Calculated properties

Calculations on Pt3Pd2Cu (No. 164) (P = 3 GPa) with PET-OMat-S (machine-learned potential) yield an atomic volume of 15 Å³ per atom.